{"formula": "Ca4Ru7Sb6", "sg": "Im-3m, cubic", "xc": "DFT-r2SCAN", "cell volume per atom [Å3/atom]": 19.4}